First-principles data

## ZrN (Fm-3m), Ca on Zr's site, rich limits set by the pure elements or spontaneous vacancies, ignoring other compounds
RPBE on r2SCAN geometries results
remark: not checked against measurements
solution energy of Ca under Zr-rich conditions, relative to bulk Ca: 0.50 eV
solution energy of Ca under N-rich conditions, relative to bulk Ca: -1.47 eV

## Ta4N5 (No. 87), Au incorporated on the N sublattice, most favorable crystallographically distinct site
r2SCAN results
remark: not checked against measurements
defect formation energy of dissolved Au, chemical potentials set by bulk Au and N2: 5.35 eV

## Ni2Si (Pnma), Os on Si's site
PBEsol on r2SCAN geometries results
remark: not checked against measurements
solution energy of Os relative to bulk Os and bulk Si: 3.72 eV

## Ni_i in amorphous Y2Si2O7, charge q = -1, E_F − E_VBM = E_g/2, mean of the per-cell minimum-energy sites
HSE06 on r2SCAN geometries results
remark: not checked against measurements; a learned potential made the glass
E_sol (ref. free Ni atom): -0.53 eV

## zirconium diboride (No. 191), Rh incorporated on the B sublattice, rich limits from the elemental reference phases or the onset of spontaneous vacancy formation, neglecting secondary compound phases
r2SCAN results
remark: not checked against measurements; may not be converged with the cell's size
solution energy of Rh under Zr-rich conditions, relative to bulk Rh: 2.47 eV
solution energy of Rh under B-rich conditions, relative to bulk Rh: 4.07 eV

## GeSe in the amorphous state, one H2 molecule, deepest energy well in a single cell, centered 3.42 Å from the closest atom of the undisturbed matrix, with a closest contact of 3.21 Å between H and Se
r2SCAN on r2SCAN+rVV10 geometries results
remark: not checked against measurements; a learned potential made the glass
ΔE_sol (free gas → dissolved state, negative if exothermic): -0.04 eV

## NbB2 (P6/mmm), interstitial Al
PBEsol on r2SCAN geometries results
remark: not checked against measurements; it pushes an atom of B off its site
heat of solution of Al from bulk aluminum: 8.21 eV

## tantalum metal (No. 229), substitutional Os
optB86b-vdW on r2SCAN geometries results
remark: not checked against measurements
heat of solution of Os from bulk osmium: -1.21 eV

## rhodium silicide (No. 62), Pt incorporated on the Si sublattice, rich limits from the elemental reference phases or the onset of spontaneous vacancy formation, neglecting secondary compound phases
optB86b-vdW on r2SCAN geometries results
remark: not checked against measurements
solution energy of Pt under Rh-rich conditions, relative to bulk Pt: 1.33 eV
solution energy of Pt under Si-rich conditions, relative to bulk Pt: 2.90 eV

## niobium trialuminide (No. 139), Ru incorporated on the Nb sublattice
r2SCAN results
remark: not checked against measurements
solution energy of Ru relative to bulk Ru and bulk Nb: 0.67 eV

## vanadium mononitride (No. 187), Sc incorporated on the vanadium sublattice, rich limits from the elemental reference phases or the onset of spontaneous vacancy formation, neglecting secondary compound phases
r2SCAN results
remark: not checked against measurements
solution energy of Sc under V-rich conditions, relative to bulk Sc: 1.14 eV
solution energy of Sc under N-rich conditions, relative to bulk Sc: -1.56 eV

## excess Ir atom in borophosphosilicate glass with B/Si = 3/14 and P/Si = 2/14, charge q = +1, E_F − E_VBM = E_g/2, mean of the per-cell minimum-energy sites
HSE06 on r2SCAN geometries results
remark: not checked against measurements; the glass is a bond-switching model
E_sol (ref. free Ir atom): -1.83 eV

## RuAl (Pm-3m), Rh on Ru's site, rich limits set by the pure elements or spontaneous vacancies, ignoring other compounds
PBEsol on r2SCAN geometries results
remark: not checked against measurements
solution energy of Rh under Ru-rich conditions, relative to bulk Rh: -1.05 eV
solution energy of Rh under Al-rich conditions, relative to bulk Rh: -2.30 eV

## an extra Mo atom in amorphous Ga2O3, charge +4, Fermi level at mid-gap, mean over cells' lowest sites
r2SCAN results
remark: not checked against measurements; a learned potential made the glass; charge or spin leaves the guest in some cells
incorporation energy with respect to bulk Mo: -2.76 eV

## extra cobalt atom in compacted amorphous SiO2, charge q = +1, E_F − E_VBM = E_g/2, mean of the per-cell minimum-energy sites
PBEsol on r2SCAN geometries results
remark: not checked against measurements; the glass is a bond-switching model
incorporation energy with respect to bulk Co: 3.39 eV
E_sol (ref. free Co atom): -2.43 eV

## copper (No. 225), substitutional Sb
r2SCAN results
remark: not checked against measurements
heat of solution of Sb from bulk antimony: 0.79 eV

## ruthenium monosilicide (No. 221), Y incorporated on the Si sublattice
RPBE on r2SCAN geometries results
remark: not checked against measurements
solution energy of Y relative to bulk Y and bulk Si: 1.01 eV

## titanium monocarbide (No. 225), Bi incorporated on the C sublattice, rich limits from the elemental reference phases or the onset of spontaneous vacancy formation, neglecting secondary compound phases
r2SCAN results
remark: not checked against measurements
solution energy of Bi under Ti-rich conditions, relative to bulk Bi: 7.55 eV
solution energy of Bi under C-rich conditions, relative to bulk Bi: 8.35 eV

## W_i in amorphous Si3N4, q = 0, ensemble mean over amorphous models, lowest-energy site in each
r2SCAN results
remark: not checked against measurements; a learned potential made the glass; the guest binds to a flaw of the glass in some cells; the glass settled further in some cells
incorporation energy with respect to bulk W: 3.25 eV
E_sol (ref. free W atom): -4.67 eV

## V2N (P-31m), Ta on V's site
PBEsol on r2SCAN geometries results
remark: not checked against measurements
solution energy of Ta relative to bulk Ta and bulk V: 0.48 eV

## molybdenum phosphide (No. 187), Au incorporated on the Mo sublattice, rich limits from the elemental reference phases or the onset of spontaneous vacancy formation, neglecting secondary compound phases
PBEsol on r2SCAN geometries results
remark: not checked against measurements
solution energy of Au under Mo-rich conditions, relative to bulk Au: 3.59 eV
solution energy of Au under P-rich conditions, relative to bulk Au: 2.07 eV

## NbC (Fm-3m), N trapped at a vacancy of C, N next to 6 Nb, including the vacancy's formation, N taken from NH3 with release of H2, removed C referred to the pure element
r2SCAN+rVV10 on rescaled r2SCAN geometries results
remark: not checked against measurements; the defect's cell may have distorted, which slightly raises its energy
solution energy without ZPE correction: -0.13 eV
zero-point-corrected dissolution energy (zero-point term from r²SCAN): -0.58 eV

## Ir_i in amorphous Sc2O3, q = 0, ensemble mean over amorphous models, lowest-energy site in each
r2SCAN results
remark: not checked against measurements; a learned potential made the glass
incorporation energy with respect to bulk Ir: 3.56 eV
E_sol (ref. free Ir atom): -3.54 eV

## ZrSi2 (Cmcm), Mo on Zr's site
r2SCAN results
remark: not checked against measurements
solution energy of Mo relative to bulk Mo and bulk Zr: 2.34 eV

## Mo_i in amorphous TiSi2O6, charge q = +1, E_F − E_VBM = E_g/2, mean of the per-cell minimum-energy sites
r2SCAN results
remark: not checked against measurements; a learned potential made the glass
incorporation energy with respect to bulk Mo: 1.41 eV
E_sol (ref. free Mo atom): -4.21 eV

## iridium dioxide (No. 136), Cl interstitial, ground-state site, kick-out geometry with Cl on the O site, Cl neighbors: 3 Ir and 2 O, matrix O shifted off-lattice, Cl source: HCl, by-product: H2
r2SCAN results
remark: not checked against measurements
solution energy without ZPE correction: 7.12 eV
dissolution energy including zero-point vibrational energy: 7.14 eV

## Ti2N (P42/mnm), Zr on Ti's site, rich limits set by the pure elements or spontaneous vacancies, ignoring other compounds
RPBE on r2SCAN geometries results
remark: not checked against measurements
solution energy of Zr under Ti-rich conditions, relative to bulk Zr: 0.50 eV
solution energy of Zr under N-rich conditions, relative to bulk Zr: -1.27 eV

## RhAl (Pm-3m), Os on Rh's site, rich limits set by the pure elements or spontaneous vacancies, ignoring other compounds
RPBE on r2SCAN geometries results
remark: not checked against measurements
solution energy of Os under Rh-rich conditions, relative to bulk Os: 0.77 eV
solution energy of Os under Al-rich conditions, relative to bulk Os: -0.81 eV

## pentatitanium trisilicide (No. 193), one N atom captured by the Ti monovacancy, most stable inequivalent Ti site, N coordinated by 5 Ti, vacancy formation included, μ_N from N2 gas, μ_Ti from elemental Ti
r2SCAN results
remark: not checked against measurements; a site further from the vacancy may bind it more
solution energy without ZPE correction: 0.09 eV
dissolution energy including zero-point vibrational energy: 0.10 eV

## one additional Ir atom in a low-density amorphous SiO2 network, charge q = +2, E_F − E_VBM = E_g/2, mean of the per-cell minimum-energy sites
PBEsol on r2SCAN geometries results
remark: not checked against measurements; the glass is a bond-switching model
incorporation energy with respect to bulk Ir: 8.34 eV
E_sol (ref. free Ir atom): -0.04 eV

## molybdenum disilicide (No. 139), one B atom captured by the Si monovacancy, B coordination: 5 Si + 5 Mo, vacancy E_f included, reference states: α-B (rhombohedral) and pure Si
PBEsol on rescaled r2SCAN geometries results
remark: not checked against measurements; vacancy energies converge slowly with the cell's size in this crystal
solution energy without ZPE correction: 1.72 eV

## titanium silicocarbide (No. 194), Ta incorporated on the Si sublattice
optB86b-vdW on r2SCAN geometries results
remark: not checked against measurements
solution energy of Ta relative to bulk Ta and bulk Si: 1.91 eV